Computed values

ordered In0.25Ga0.25Al0.5N in Amm2, biaxial ε_∥ = -1.5%, (001) plane
functional: vdW-DF3-opt2
calculated direct gap E_g,dir: 1.639 eV

Na2InYI6 in R3
functional: HSE
calculated direct gap E_g,dir: 3.519 eV